According to optB88-vdW//r2SCAN+rVV10, the reaction Mo(PhEt)2 → Mo(PhEt)* + PhEt (Mo(PhEt)2 = bis(ethylbenzene)molybdenum) at a full inhibitor layer of butanal (bound by butanal → C4H8O*; 0.9 per nm²) on amorphous Si3N4 with 4.3 NH2 and 4.3 NH per nm² (1.16 nm² cell) (remark: not checked against measurements; its edge-sharing tetrahedra may be unusually reactive; one patch of a glass that a learned potential made; the separated products may be too high; the slab has a lower form) has a reaction energy (from the separated reactants to the separated products) of 1.22 eV.